Computed values

At the vdW-DF level, AgSc2CSn in P4/mmm shows a density of states within about 0.2 eV of the Fermi energy of 0.406 states/eV per atom. According to WC, B19 TiPt has a density of states within about 0.2 eV of the Fermi energy of 1.016 states/eV per atom and a ⟨v$_F$⟩ of 3.293 10⁵ m/s. At the GGA-PBEsol level, BaAsF in Cmcm, #63 (remark: doubtful: the k-mesh, or the interpolation on it, may be too coarse) shows a density of states within about 0.2 eV of the Fermi energy of 0.171 states/eV per atom. At the HSEsol+SOC level, Sc3Zn4Si2 in P-62m shows a density of states within about 0.2 eV of the Fermi energy of 0.271 states/eV per atom. According to r²SCAN, AgNi$_3$In in P$\bar{1}$, #2 (remark: doubtful) has a density of states within about 0.2 eV of the Fermi energy of 0.748 states/eV per atom. According to r2SCAN+SOC, Fe$_2$Au$_6$Ni in C2/m, #12 has a density of states within about 0.2 eV of the Fermi energy of 0.467 states/eV per atom, a maximum atom-resolved spin moment of 3.320 μB and a largest orbital moment magnitude on any atom of 0.053 μB. At the GGA-PBEsol level, TaMnRh$_6$ in P4/mmm, #123 shows a density of states within about 0.2 eV of the Fermi energy of 0.918 states/eV per atom, an electron spin polarization in an energy window around E$_F$ of 31.34 % and a maximum atom-resolved spin moment of 3.144 μB. At the LDA (VWN) level, FeCo3N in Pm-3m shows a density of states within about 0.2 eV of the Fermi energy of 0.854 states/eV per atom, an electron spin polarization in an energy window around E$_F$ of -65.76 % and a maximum atom-resolved spin moment of 3.013 μB. According to r²SCAN, AgHgAl$_2$O$_4$ in P$\bar{6}$m2, #187 has a density of states within about 0.2 eV of the Fermi energy of 0.381 states/eV per atom. According to r2SCAN+rVV10, WMo in Cmm2, #35 (biaxially strained by +2% in the (001) plane) has a density of states within about 0.2 eV of the Fermi energy of 0.499 states/eV per atom. At the GGA-PBEsol level, ZnAu$_2$Ga in P6$_3$/mmc, #194 (pressure: 2.5 GPa) shows a density of states within about 0.2 eV of the Fermi energy of 0.193 states/eV per atom. At the LAK level, Hf$_2$Sn in P6$_3$/mmc, #194 shows a density of states within about 0.2 eV of the Fermi energy of 0.362 states/eV per atom. According to rev-vdW-DF2, NbMoTe$_4$ in Amm2, #38 (-0.8% uniaxial strain parallel to [100]) has a density of states within about 0.2 eV of the Fermi energy of 0.638 states/eV per atom, an energy relative to the unstrained structure of 0.620 meV per atom and a uniaxial stress (tension positive) of -0.849 GPa. At the r2SCAN+SOC level, BaLa$_2$Ir in R$\bar{3}$m, #166 (biaxially strained by -0.5% in the (0001) plane) shows a density of states within about 0.2 eV of the Fermi energy of 0.900 states/eV per atom, an energy relative to the unstrained structure of 0.408 meV per atom and an average in-plane stress (σ$_{xx}$ + σ$_{yy}$)/2 (tensile > 0) of -0.304 GPa. At the r2SCAN+D3(BJ) level, W$_2$SeTe$_3$ in Pm, #6 (+2.25% biaxial strain parallel to (001), zero out-of-plane strain) shows a density of states within about 0.2 eV of the Fermi energy of 0.182 states/eV per atom, an energy relative to the unstrained structure of 15.42 meV per atom and an average in-plane stress (σ$_{xx}$ + σ$_{yy}$)/2 (tensile > 0) of 4.165 GPa. According to GGA-PBEsol, MgScIn$_6$ in P4/mmm, #123 has a density of states within about 0.2 eV of the Fermi energy of 0.576 states/eV per atom. According to HSE, RhCo$_5$ in P$\bar{6}$2m, #189 has a density of states within about 0.2 eV of the Fermi energy of 0.285 states/eV per atom, an electron spin polarization in an energy window around E$_F$ of -14.77 % and a maximum atom-resolved spin moment of 2.166 μB. At the LDA level, CrRhGa in P3m1, #156 (remark: doubtful) shows a density of states within about 0.2 eV of the Fermi energy of 0.739 states/eV per atom, an electron spin polarization in an energy window around E$_F$ of 64.05 % and a maximum atom-resolved spin moment of 2.567 μB. At the LDA level, RbMgInTe$_2$ in Cmme, #67 shows a density of states within about 0.2 eV of the Fermi energy of 0.193 states/eV per atom. At the MS2 level, CaZn in Cmcm, #63 shows a density of states within about 0.2 eV of the Fermi energy of 0.756 states/eV per atom. At the r²SCAN level, Mg$_4$Rh$_2$PtAu in R$\bar{3}$m, #166 (+1% biaxial strain parallel to (0001), zero out-of-plane strain) shows a density of states within about 0.2 eV of the Fermi energy of 0.164 states/eV per atom, an energy relative to the unstrained structure of 2.762 meV per atom and an average in-plane stress (σ$_{xx}$ + σ$_{yy}$)/2 (tensile > 0) of 2.938 GPa. At the r²SCAN level, LaCuP in P6$_3$/mmc, #194 shows a density of states within about 0.2 eV of the Fermi energy of 0.712 states/eV per atom, a Hill-averaged shear modulus G$_H$ of 68.11 GPa, an E$_{VRH}$ of 167.2 GPa, a C11 of 207.3 GPa, a C12 of 61.61 GPa and a C13 of 55.97 GPa. At the SCAN+rVV10 level, Au5GaP in P4/mmm shows a density of states within about 0.2 eV of the Fermi energy of 0.327 states/eV per atom. At the vdW-DF2 level, CoCu$_6$ in R$\bar{3}$m, #166 shows a density of states within about 0.2 eV of the Fermi energy of 0.455 states/eV per atom, an electron spin polarization in an energy window around E$_F$ of -29.30 % and a maximum atom-resolved spin moment of 1.409 μB.